First-principles data

crystal; space group; system; method; remark; result
gaseous WH2Cl3⁻; -; triplet, anion of: trichlorodihydridotungsten; ωB97X-D3(BJ); -; "minimum W–H distance between central atom and ligand 1.693 Å; longest W–H distance from the central atom to a ligand 1.730 Å; minimum W–Cl distance between central atom and ligand 2.315 Å; longest W–Cl distance from the central atom to a ligand 2.425 Å; smallest ∠(Cl–W–Cl) 99 degrees; largest angle subtended at W by two Cl atoms 130 degrees"
antipolar Pbca phase of Hf0.5Zr0.5O2 with 6.25% Ce substitution on the cation sublattice; -; clamped to the polar phase's (111) plane at -1% biaxial strain, in its own lowest orientation, one quasi-random Hf15Zr15Ce2O64 cell; HSE06 on r2SCAN+rVV10 geometries; not checked against measurements; "highest occupied state relative to that of the polar Pca2_1 film (anion alignment) -0.13 eV; conduction-band offset relative to the polar Pca21 film (anion-aligned) 0.04 eV"
bare Pnma-NiSi(010) (shortest cell edge along b); -; "surface Si atom (bonded to 4 Ni and Si, and to C of the adsorbate; 0.2 Å above the adsorbate-free surface's top heavy atom) beside reacted CH2F2 (split into CH2F (on Si) and F (on Si)), coverage 0.89 per nm²"; r2SCAN ΔSCF on r2SCAN+rVV10 geometries; "its lab check passed, but had no case like this; the thin slab distorts; the surface is metastable, as it has a lower form; other products may be lower"; "Si 2p3/2 XPS peak position on a Fermi-referenced binding-energy scale calibrated with one measured line 99.17 eV; Si 2p3/2 binding energy shift relative to the substrate peak -0.40 eV; Si 2p3/2 XPS shift due to initial-state effects, measured from the substrate's own peak -0.51 eV; Si 2p3/2 final-state shift vs. the substrate line 0.11 eV"
amorphous InGaZnO4; -; "O atom (bonded to 3 In and 1 Ga; 3.26 Å from the defect) at interstitial H (charge -1; as H on metal; nearest metals In at 1.8 Å, In at 2.0 Å, Ga at 3.0 Å, Ga at 3.0 Å and In at 3.1 Å)"; DFT (r2SCAN); "not checked against measurements; a learned potential made the glass; usually not the lowest form at this charge; includes a lasting rearrangement of the glass; without the cell's charged background, about 0.2 eV higher per unit of positive charge; with the core hole its sign may differ"; "initial-state oxygen 1s core-electron binding energy minus its mean value in the film without defects -0.11 eV; initial-state O 1s core-level shift (CLS) from the same atom's binding energy in the pristine structure -0.23 eV"
reactant complex of the gas-phase oxidative addition Rh(acac)(CO) + HI → RhH(acac)I(CO); -; "singlet; acac: acetylacetonate"; PW6B95-D3(BJ)//ωB97X-D3(BJ); not checked against measurements; ΔH_298 with respect to the isolated reactants -89.4 kJ mol⁻¹
PdAl; P213; (1 1 0) face, outer planes as cut: AlPd/Pd/Pd/AlPd at depths of 0.0/0.7/1.0/1.7 Å; r2SCAN+rVV10//rev-vdW-DF2; not checked against measurements; WF 4.58 eV
Ni2GeP; Pbcm; r2SCAN structure, axes c < b < a; LAK + Boltzmann transport with a constant mean free path; the same calculation in r2SCAN missed its lab check; "initial slope dρ_H/dB of the ordinary Hall resistivity for B ∥ a at 295 K (negative if electron-like) 1.35 ×10⁻¹⁰ m³/C; low-field Hall coefficient R0 for H ∥ b at T = 295 K 0.611 ×10⁻¹⁰ m³/C; weak-field ordinary Hall constant at 295 K for a c-axis field (positive if hole-like) -1.65 ×10⁻¹⁰ m³/C; direction-averaged ordinary low-field Hall coefficient RH at 295 K (negative for electrons) 0.102 ×10⁻¹⁰ m³/C"
β-Si3N4(0001) with 6.0 NH2 and 6.0 NH per nm²; -; reaction N-H* + ZrCp(NMe2)3 → N-Zr(C5H5)(NMe2)2* + HNMe2 (first ligand exchange), 1.50 nm² cell; r2SCAN+rVV10; "this method missed its lab check on barriers; includes a rearrangement after desorption"; Ea,overall incl. desorption (largest energy increase from any state to a later one) 1.08 eV
Ru(0001) surface covered by disordered RuO2 with 3.8 OH/nm² (Ru native-oxide model); -; "HfCl4 adsorbed on a full inhibitor layer of aniline (bound by aniline + OH* → C6H6N* + H2O; 3.8 per nm²), less one molecule per cell,, 1.57 nm² cell"; r2SCAN+rVV10; "not checked against measurements; its electronic state is in doubt; one patch of a glass that a learned potential made"; molecular adsorption energy (negative if bound) -1.59 eV
a-AlN; -; one H2O molecule; PBE0-D3(BJ) on r2SCAN+rVV10 geometries; "not checked against measurements; a learned potential made the glass; for the intact gas, which may also react with the glass"; incorporation energy at the lowest-energy site (relative to the isolated gas species, negative if bound, median of 5 supercells) 0.63 eV
reaction Zn(C2H5)(dmap)* → Zn(dmap)* + C2H5* on Ni(111); -; dmap: 1-dimethylamino-2-propoxide; rev-vdW-DF2; this method puts whole depositions too far uphill; surface reaction energy ΔE, each adsorbate in its own cell -0.24 eV
electron-induced ion-pair dissociation of gaseous AlCl3(CO) into CO⁺ and AlCl3⁻; -; -; r2SCAN-D4//ωB97X-D3(BJ); not checked against measurements; thermochemical threshold Eth(0 K) 12.94 eV
magnesium- and zirconium-codoped wurtzite GaN, with 25% and 25% of cation sites occupied, respectively; -; stress-free, one quasi-random Ga24Mg12Zr12N48 cell; DFT (PBEsol); not checked against measurements; c-axis longitudinal acoustic velocity with piezoelectric stiffening 6.39 km/s
gaseous Ir(dmae); -; name: (2-dimethylaminoethoxo)iridium; PBE0-D3(BJ)//ωB97X-D3(BJ); not checked against measurements; "IE_v 6.12 eV; adiabatic ionisation energy 6.00 eV; VEA 0.23 eV"
amorphous In-Zn oxide (In:Zn = 1:5); -; "O atom (of a hydroxyl; neighbours Zn at 2.01 Å (which has 4 O), Zn at 2.03 Å (4 O), Zn at 2.10 Å (4 O); H at 0.977 Å; 0.98 Å from the defect) at interstitial H (charge -1; as a hydroxyl; nearest metals In at 2.3 Å, Zn at 2.4 Å, Zn at 2.5 Å, Zn at 2.5 Å and Zn at 2.6 Å)"; DFT (r2SCAN); "such values missed their lab check; a learned potential made the glass; metals trap two of the electrons, and in HSE06 such forms are almost never as stable as charge +1"; "¹⁷O quadrupole coupling C_Q (eQV_zz/h) -5.56 MHz; asymmetry parameter η of the electric field gradient tensor 0.12"
amorphous HfO2 surface with an OH density of 6.7 nm⁻²; -; inhibitor layer of methoxytrimethylsilane (bound by SiMe3(OMe) + H* → SiC3H9* + CH4O), 1.19 nm² cell, 0.8 molecules per nm²; r2SCAN+rVV10; one patch of a glass that a learned potential made; "covered area fraction (van der Waals spheres) 0.25; maximum opening diameter 9.1 Å; mean thickness of the molecular layer, from the surface to each molecule's top atom 3.9 Å"